crystal, system, method, remark, harmonic wavenumber (intensity-weighted mean) [cm-1]
α-cristobalite SiO2(101) surface with 4.9 single silanol groups per nm², "band of the symmetric N-C stretch of CH3 bonded to N (2 modes per cell) at the reacting site after the step O-H* + Mo(NMe2)4 → O-Mo(NMe2)3* + HNMe2, cell covering 1.6 square nanometres", DFT-PBEsol, such values missed their lab check in r2SCAN+rVV10; the product may have lower forms, 915